Calculated properties

compound	system	functional	remark	result
Si(100)-2×1 saturated with coadsorbed NH₂ and H (one pair per dimer, all NH₂ on one side of the row)	reaction N-H* + MgCp2 → N-Mg(C5H5)* + CpH (first ligand exchange), cell area 1.18 nm²	r2SCAN+rVV10	not checked against measurements; a ligand has slipped in that state	binding energy of the reactant to the surface (negative if bound) -0.94 eV
hydroxylated α-cristobalite SiO₂(101) with 4.9 single silanols per nm²	reaction O-Hf(C5H5)(NMe2)2* + H → O-Hf(C5H5)(NMe2)(NMeCH2)* + H2 (hydrogen abstraction by a radical; following O-H* + HfCp(NMe2)3 → O-Hf(C5H5)(NMe2)2* + HNMe2; the grafted Hf is bonded to one O of the surface), 1.63 nm² supercell	HSE06-D3(BJ)//r2SCAN+rVV10	not checked against measurements	E_ads of the unreacted molecule (negative = bound) 0.06 eV; energy change on going from the separated reactants to the separated products -0.50 eV; energy of reaction from isolated reactants to adsorbed products, before any product desorbs -0.57 eV; E_des (product) 0.07 eV